Calculated properties

formula; system; functional; remark; result
pristine CoSi2(111) terminated by a complete Si–Co–Si triple layer; "surface Co atom (bonded to 7 Si, and to Cl of the adsorbate; 0.5 Å below the adsorbate-free surface's top heavy atom) beside reacted SiH3Cl (split into SiH3 (on Co and Si) and Cl (on Co and Si)), surface concentration Γ = 0.91 nm⁻²"; r2SCAN ΔSCF on r2SCAN+rVV10 geometries; "its lab check passed, but had no case like this; other products may be lower"; "Co 2p3/2 core-level shift with respect to the substrate line -0.31 eV; initial-state component of the Co 2p3/2 binding energy shift with respect to the substrate line -0.13 eV; relaxation contribution to the Co 2p3/2 chemical shift with respect to the substrate peak -0.18 eV"
adsorbate-free Co(0001); "surface Co atom (bonded to 9 Co, and to Cl and Mo of the adsorbate; 0.1 Å above the adsorbate-free surface's top heavy atom) beside the adsorbed product of the step MoCl4* → MoCl3* + Cl* (earlier: MoCl5 dissociates at its bond to Cl), surface concentration Γ = 1.19 nm⁻²"; PBEsol ΔSCF on r2SCAN+rVV10 geometries; "its lab check passed, but had no case like this; the product may have lower forms; about the mean of a spin-split line"; Co 2p3/2 core-level shift with respect to the substrate line -0.19 eV